Q: What does r²SCAN give for ZnS [P3m1] (remark: signs depend on the cell's orientation)?
A: The d33 coefficient for second-harmonic generation is 11.4 pm/V, the d22 coefficient for second-harmonic generation is -6.07 pm/V and the d31 coefficient for second-harmonic generation is -5.36 pm/V.

Q: What does r²SCAN give for CrInCoS₃ [P2₁/m] (remark: without LO-TO splitting)?
A: The highest-frequency Γ mode without LO–TO splitting is 367 cm-1.